| formula | symmetry | system | method | result |
|---|---|---|---|---|
| ordered Hf0.5Zr0.5S0.5Se1.5 | P3m1 | - | PET-OMAD-S+D3(BJ) (machine-learned potential) | softest optical mode frequency at q = 0 (negative if unstable) 36.16 cm-1 |
| ScAl5N6 | P3m1 | - | PET-MAD-S 1.6 (machine-learned potential) | softest optical mode frequency at q = 0 (negative if unstable) 84.07 cm-1 |
| ordered Cd0.5Zn0.5S0.5Se0.5 | P3m1 | (0001) plane strained biaxially by +2%, remaining dimensions unchanged | Stillinger-Weber (force field) | softest optical mode frequency at q = 0 (negative if unstable) 92.43 cm-1 |
| ordered BaHf0.5Zr0.5O3 | Fm-3m | - | LDA | softest optical mode frequency at q = 0 (negative if unstable) -25.42 cm-1 |
| intermetallic PtAuSn8 | C222 | - | PET-OMAD-S (machine-learned potential) | softest optical mode frequency at q = 0 (negative if unstable) 40.69 cm-1 |
| BN | P-6m2 | +2% (0001) biaxial strain | r²SCAN+rVV10 | softest optical mode frequency at q = 0 (negative if unstable) 57.59 cm-1 |
| β-tin Si | I41/amd | +4.5% uniaxial strain along [110] | MACE-MPA-0 (machine-learned potential) | softest optical mode frequency at q = 0 (negative if unstable) 133.1 cm-1 |
| ilmenite-type ZnTiO3 | R-3 | - | GGA-PBE | softest optical mode frequency at q = 0 (negative if unstable) 126.9 cm-1; mean high-frequency relative permittivity 5.793; zero-frequency electronic refractive index (directional average) 2.407; birefringence Δn (ne − no) -0.247 |